First-principles data

[MS1] Sc2InN (Cmcm), (001) slab, 4.5 Å thick film: electron work function = 3.14 eV
[DFT (LDA)] TlCdInBr6 (P312) (remark: doubtful: it includes the strain energy of another functional's geometry): heat of formation = -1.10 eV/atom
[DFT-r2SCAN] TiSbSe4, neutral Se-site vacancy (next to 2 Sb and 1 Ti) in a sheet, vs. pure elements, 36 atoms/cell: formation energy E_f = 0.36 eV
[HISS] MgZrN2 (Pnma), (100) slab, 9.6 Å thick film: theoretical band gap = 3.28 eV